Task: estimate the GGA-PBE result for a neutral O_{i} center in B2AsSb in P-4m2, #115 (vs. pure elements, 32 atoms/cell).
Answer: ΔEf -0.96 eV

Q: What does GGA-PBEsol give for a neutral Vac_{Y} center in InScYN3 in P3m1, #156 (vs. pure elements, 24 atoms/cell)?
A: The ΔEf is 8.61 eV.

Q: What does LDA give for a neutral Vac_{Se} center (site 1 of 4) in ordered ZnS0.2Se0.8 in Cm, #8 (vs. pure elements, 30 atoms/cell) (remark: doubtful: it includes the strain energy of another functional's geometry)?
A: The ΔEf is 4.11 eV.

Task: estimate the GGA-PBEsol result for a neutral Vac_{Fe} center (next to 8 Fe) in Co3Fe5 in Im-3m, #229 (Co-rich case, periodic cell with 32 atoms).
Answer: ΔEf 1.78 eV

Q: What does r²SCAN give for a neutral Vac_{O} center (site 4 of 5) in NbLi4KO5 in P-1, #2 (vs. pure elements, 44 atoms/cell)?
A: The ΔEf is 6.48 eV.

Q: What does PW91 give for a neutral Vac_{Cs} center in cubic CsI (Cs-rich case, periodic cell with 32 atoms) (remark: doubtful: it includes the strain energy of another functional's geometry)?
A: The ΔEf is 4.18 eV.

Task: estimate the GGA-PBE result for a neutral Vac_{Si} center (site 1 of 7) in Si7C in C2/m, #12 (Si-rich case, periodic cell with 32 atoms) (remark: doubtful: it includes the strain energy of another functional's geometry).
Answer: ΔEf 1.72 eV

Task: estimate the LDA result for a neutral Mg_{i} center in Zn2MgSe3 in P3m1, #156 (vs. pure elements, 24 atoms/cell) (remark: doubtful: it includes the strain energy of another functional's geometry).
Answer: ΔEf 1.51 eV

Task: estimate the GGA-PBEsol result for a neutral Vac_{Nb} center in Al6NbTi in Cmmm, #65 (vs. pure elements, 32 atoms/cell).
Answer: ΔEf 2.69 eV

Q: What does GGA-PBEsol give for a neutral Vac_{Ag} center in AlAgCs2Cl6 in Fm-3m, #225 (vs. pure elements, 40 atoms/cell)?
A: The ΔEf is 0.80 eV.

Task: estimate the MACE-MPA-0 (machine-learned potential) result for a neutral Mg_{Si} center in chalcopyrite MgSiN2 (vs. pure elements, 32 atoms/cell).
Answer: ΔEf 5.06 eV

Q: What does GGA-PBE give for a neutral Vac_{La} center in ZnLaCsTe3 in Cmcm, #63 (vs. pure elements, 36 atoms/cell)?
A: The ΔEf is 6.73 eV.